When the (100) surface of GeSiO4 (space group Pmn21) (5.5 Å film) is calculated with PBE+D3(BJ), the ionisation energy is 7.89 eV.

We ran PBE+D2 on a sheet of Ge3H and found that its ionisation energy is 4.48 eV.

When a (010) slab of HgP4 (space group No. 14) (13.0 Å thick film) is calculated with PBEsol, the ionisation energy is 4.88 eV.

We ran HSE06 on a (110) slab of ordered Sc0.5In0.5N (space group No. 123) (4.6 Å thick film) and found that its ionisation energy is 4.14 eV.

We ran HSE06 on a (11-20) slab of InSc2N3 (space group No. 156) (3.4 Å thick film) and found that its ionisation energy is 4.60 eV.

We ran PBEsol on the (110) surface of AgI (space group Fm-3m) (8.5 Å film) and found that its ionisation energy is 5.20 eV.

We ran HSE06@PBE on a (11-20) slab of ZnCd2Se2Te (space group No. 156) (8.8 Å thick film) and found that its ionisation energy is 6.07 eV.

When a two-dimensional (2D) nanosheet of ordered Sn0.5Ge0.5Se (space group No. 26) (2L) is calculated with r2SCAN+rVV10 (remark: doubtful), the ionisation energy is 4.94 eV.

When a slab cut parallel to the (10-10) plane of aluminum arsenide (~14 Å thick, outermost As replaced by N) is calculated with PBE, the ionisation energy is 4.72 eV.

We ran TPSS on a two-dimensional (2D) nanosheet of Al3BN4 and found that its ionisation energy is 5.35 eV.

We ran PBE on a (11-20) slab of ScCuS2 (space group No. 156) (9.3 Å thick film) and found that its ionisation energy is 4.87 eV.

When a two-dimensional (2D) nanosheet of Sc2Se2Te (space group No. 166) (1-layer-thick film) is calculated with r²SCAN, the ionisation energy is 6.04 eV.

When the (001) surface of Li4NF (space group I41/a) (7.4 Å film) is calculated with PBEsol, the ionisation energy is 2.49 eV.

When a (10-10) slab of wurtzite aluminium phosphide (space group No. 186) (13.5 Å thick film) is calculated with PBE0@PBE, the ionisation energy is 6.50 eV.

When the (100) surface of TiWO5 (space group Pmn21) (9.5 Å film) is calculated with PBE, the ionisation energy is 6.58 eV.

When a (11-20) slab of In3As2Sb (space group No. 156) (4.4 Å thick film) is calculated with PBE+D3, the ionisation energy is 4.89 eV.

When a (100) slab of scandium niobate (space group No. 31) (6.8 Å thick film) is calculated with PBE, the ionisation energy is 6.07 eV.

We ran r²SCAN on a sheet of Ge2TeSe and found that its ionisation energy is 4.41 eV.

We ran WC on a (11-20) slab of CuYOS (space group No. 160) (9.5 Å thick film) and found that its ionisation energy is 4.13 eV.

When a two-dimensional (2D) nanosheet of vanadyl arsenate (space group No. 2) (1-layer-thick film) is calculated with PBE+D3(BJ), the ionisation energy is 8.82 eV.

We ran PBEsol+U on a (001) slab of TiGe2O6 (space group No. 5) (11.6 Å thick film) and found that its ionisation energy is 8.28 eV.

We ran PBEsol on a (100) slab of ordered HgSe0.8Te0.2 (space group No. 119) (8.8 Å thick film) and found that its ionisation energy is 5.14 eV.

We ran r2SCAN+D4 on a two-dimensional (2D) nanosheet of Bi3SbTe6 (space group No. 8) (1-layer-thick film) (remark: doubtful) and found that its ionisation energy is 5.46 eV.

We ran vdW-DF on the (001) surface of clinopyroxene MgGeO3 (space group C2/c) (10.3 Å film) and found that its ionisation energy is 6.57 eV.

We ran r²SCAN on the (11-20) surface of ilmenite-type ZnGeO3 (space group R-3) (5.0 Å film) and found that its ionisation energy is 7.32 eV.

We ran HSE06@PBE on a two-dimensional (2D) nanosheet of WSSe (space group No. 156) (2L) (remark: doubtful) and found that its ionisation energy is 5.87 eV.

When a two-dimensional (2D) nanosheet of PbHgTe2 (space group No. 160) (3L) is calculated with PBE+D3(BJ) (remark: doubtful), the ionisation energy is 4.94 eV.

Experimentally, GaTe (C2/m) has an ionisation energy of 4.95 eV. We ran r2SCAN+D3(BJ) on a two-dimensional (2D) nanosheet of hexagonal gallium(II) telluride (4L) and found that its ionisation energy is 4.81 eV.

We ran HSE06@PBE on the (001) surface of HfZrO4 (space group P21) (15.8 Å film) and found that its ionisation energy is 5.77 eV.

When a (11-20) slab of ordered InP0.6Sb0.4 (space group No. 160) (6.5 Å thick film) is calculated with r²SCAN, the ionisation energy is 5.16 eV.

When a (100) slab of Te5Se (space group No. 3) (17.4 Å thick film) is calculated with HSE06@PBE, the ionisation energy is 5.25 eV.

We ran HSE06 on a two-dimensional (2D) nanosheet of TiSn4S10 and found that its ionisation energy is 7.04 eV.